crystal & space group & theory & result & expt. \\
\hline
cubic Sn₃TiSb₅ & P-43n & PBEsol & crystallographic density D_x 6.96 g/cm^3; density of states at the Fermi level 0.47 per eV per atom & - \\
hexagonal SnIn₆Fe₆CdO₂₁ & P6₃/m & r²SCAN+U & crystallographic density D_x 6.27 g/cm^3; energy above the convex hull of competing phases 36 meV atom⁻¹ & - \\
delta-YH2 & Fm-3m & r2SCAN & crystallographic density D_x 4.29 g/cm^3; energy above the convex hull of competing phases -27 meV atom⁻¹; cohesive energy per atom 3.73 eV atom⁻¹; density of states at the Fermi level 0.22 per eV per atom & density 4.29 g/cm³ (fcc) \\
cubic Fe₆BaO₁₀ & F23 & r²SCAN+U & maximum local magnetic moment 3.70 Bohr magnetons; saturation magnetisation μ_0M_s 0.00 T; min(E_non-FM) − E_FM -263 meV per magnetic atom & - \\
NaYCoWO6 & P21 & r²SCAN+U & net spin moment 0.00 Bohr magnetons per atom & - \\
Bi2Mo3O12 & P21/c & HSE06 & computed minimum direct band gap 3.56 eV & band gap 2.88 eV \\
orthorhombic HgLiNaO₂ & Cccm & r2SCAN & crystallographic density D_x 5.10 g/cm^3; energy above the convex hull of competing phases 41 meV atom⁻¹; cohesive energy per atom 3.06 eV atom⁻¹ & - \\
monoclinic GaCuCs₂At₆ & Cm & r²SCAN+rVV10 & net spin moment 0.00 Bohr magnetons per atom & - \\